{"compound": "tetragonal InAlS2", "space_group": "No. 140", "method": "hybrid DFT (HSE06)", "computed least direct gap [eV]": 0.39}
{"compound": "defect chalcopyrite CdGa2Te4", "space_group": "I-4", "method": "r²SCAN+rVV10", "formation energy [eV/atom]": -0.4}
{"compound": "orthorhombic TlPbVO4", "space_group": "No. 40", "method": "DFT (r2SCAN)", "formation energy [eV/atom]": -1.9}
{"compound": "monoclinic KMnVO4", "space_group": "No. 7", "method": "r²SCAN+U", "magnetic moment [μB/atom]": 0.0}
{"compound": "monoclinic Cs2CuMnCl6", "space_group": "No. 12", "method": "r²SCAN+U+rVV10", "formation energy [eV/atom]": -1.7}
{"compound": "MgIn2Te4", "space_group": "I-4", "method": "DFT-PBE", "density [g/cm³]": 4.91, "energy above competing phases [meV/atom]": -15, "cohesive energy [eV/atom]": 2.75, "experiment": "MgIn2Te4 (β-Cu2HgI4 type, I-42m): density = 5.39 g/cm³"}
{"compound": "GdIrGe", "space_group": "Pnma", "method": "DFT (r2SCAN)", "shear modulus [GPa]": 59.2, "Young's modulus [GPa]": 155}
{"compound": "Ca2TiO4", "space_group": "Fd-3m", "method": "hybrid DFT (HSE06)", "computed band gap [eV]": 5.8}